Simulation summary

Within DFT-LDA, PdPt3Ag in C2/c (remark: doubtful: it includes the strain energy of another functional's geometry) is found to have a formation energy from the elements of 0.03 eV per atom.
Within HSE06 hybrid DFT, NiAuBi3 in P21/m is found to have a Debye temperature from elastic constants of 131.1 K.
Ir2RhPt in I-4m2 was studied in HSEsol, where its calculated band gap equals 0.00 eV.
La6Sb2Se3S in C2 was studied in r2SCAN meta-GGA, where its calculated band gap equals 0.00 eV.
RbMgBiCl6 in P312 was studied in DFT (PBEsol), where its lowest zone-center optical phonon frequency (negative if imaginary) equals 32.47 cm⁻¹, its average high-frequency dielectric constant equals 2.966, its n_avg (long-wavelength limit, mean over directions) equals 1.722 and its birefringence (n_e − n_o) equals -0.156.
montroydite (HgO) in Pnma was studied in r2SCAN+D3(BJ) (remark: without LO-TO splitting), where its ω_max(Γ) equals 580 cm⁻¹.
Cd2InPN4 in Pmn21 was studied in WC (remark: doubtful: it includes the strain energy of another functional's geometry), where its formation energy from the elements equals -0.12 eV per atom.
Within DFT (PBEsol), TiNbVBi in I4/mmm (-1% biaxial strain in the (100) plane) (remark: without LO-TO splitting) is found to have an ω_max(Γ) of 259 cm⁻¹.
Al5P2AsN2 in I-4m2 (at 1.5 GPa) was studied in DFT (PBEsol), where its atomic volume equals 15.8 A^3/atom.
AgSbO3 in C2/m was studied in DFT-LDA, where its formation energy from the elements equals -1.26 eV per atom.
BaSrCa2S8 in P2 was studied in r2SCAN meta-GGA, where its average electron effective mass equals 0.72 m0.
Within r2SCAN meta-GGA, InGaAl4P2As4 in Cm (+2% biaxial strain in the (100) plane) is found to have an atomic volume of 23.5 A^3/atom.
Within HSE06 hybrid DFT, NiGa in Cmcm (on the lattice of NbGa) is found to have a calculated band gap of 0.00 eV.
Within DFT (PBEsol), DyRh2PtB in P4/mmm is found to have a formation energy from the elements of -0.80 eV per atom.
Sn2GeSi2 in R-3m (-0.8% biaxial strain in the (0001) plane) was studied in PET-MAD-S 1.6 (machine-learned potential) (remark: without LO-TO splitting), where its ω_max(Γ) equals 425 cm⁻¹.
TiV3C4 in Pmm2 was studied in DFT-LDA, where its mean density of states in a window of roughly ±0.4 eV centred on E_F equals 0.622 states/eV per atom.
BaMgPd2 in R-3m was studied in DFT-LDA, where its formation energy from the elements equals -0.53 eV per atom.
Within r2SCAN meta-GGA, CaLaRu2Sn2 in P4mm (+4.5% biaxial strain in the (001) plane) is found to have an atomic volume of 26.1 A^3/atom.
WRh2Al in P4/mmm was studied in r2SCAN+rVV10, where its formation energy from the elements equals -0.64 eV per atom.
Within MACE-MPA-0+D3(BJ) (machine-learned potential), LuGaO3 in R-3c is found to have a formation energy from the elements of -2.91 eV per atom.
TaPdGe2 in P4/nmm (on the lattice of TaCuGe2) was studied in DFT (PBEsol), where its room-temperature resistivity equals 42.7 μΩ-cm.
KRb2Sc3Te6 in Cm was studied in DFT (PBEsol), where its formation energy from the elements equals -1.24 eV per atom.
SnPbGe4S2Te4 in Cm (+1.5% biaxial strain in the (001) plane) was studied in PET-OMAD-S (machine-learned potential), where its atomic volume equals 26.1 A^3/atom.
Within RPA@r2SCAN, ScSbO4 in Cmmm is found to have a formation energy from the elements of -2.57 eV per atom.
Within DFT (PBEsol), Ti2W3C2N3 in P3m1 is found to have a shear sound speed (polycrystalline) of 4.277 km/s and a Debye temperature from elastic constants of 654.9 K.
CaMg2ZnBi2N6 in P1 was studied in PET-OMAD-S (machine-learned potential), where its B_0 equals 104 GPa.
Cs2VI3F in Immm (+3% uniaxial strain along [010], other dimensions held) was studied in HSE06 hybrid DFT (remark: without LO-TO splitting), where its ω_max(Γ) equals 232 cm⁻¹.
Cs3Au2Br in Immm (at 3 GPa) was studied in r2SCAN meta-GGA, where its maximum first-shell bond length around bromine equals 3.454 angstrom and its (V − V_0)/V_0 equals -19.69 %.
Within PBEsol+SOC, CoNiCu in P4mm is found to have a mean density of states in a window of roughly ±0.2 eV centred on E_F of 1.108 states/eV per atom, a maximum atom-resolved spin moment of 1.673 μ_B and a highest atom-resolved orbital moment m_L in absolute value of 0.093 μ_B.
Within HSE06 hybrid DFT, Y2Rh3Cu in R-3m is found to have a calculated band gap of 0.00 eV.
Within DFT (PBEsol), Sr2AuP in R-3m is found to have a directionally averaged hole effective mass (harmonic mean) of 0.611 m0, a G_Hill of 18.85 GPa, a Hill-averaged Young's modulus of 47.95 GPa, a structural energy difference relative to the Fm-3m form of 60.50 meV atom⁻¹ and a Hill-averaged Poisson ratio of 0.272.
Zr3C2N in I4/mmm was studied in DFT (PBEsol), where its second-order elastic constant C33 equals 530.7 GPa, its second-order elastic constant C44 equals 167.7 GPa, its direction-averaged ω_p equals 5.264 eV, its unscreened plasma energy in the basal plane equals 5.275 eV, its free-carrier plasma energy in the c direction equals 5.242 eV and its product of resistivity and electron mean free path, averaged over directions equals 13.85 10⁻¹⁶ Ω m².